Simulation summary

When SiCl4 adsorbed on α-quartz SiO2(10-10) with 7.6 vicinal silanols per nm² (coverage 0.76 per nm², intact) is calculated with RPBE-D3//r2SCAN+rVV10 (remark: the same calculation in r2SCAN+rVV10 missed its lab check), the adsorption energy (negative if bound) is -0.32 eV.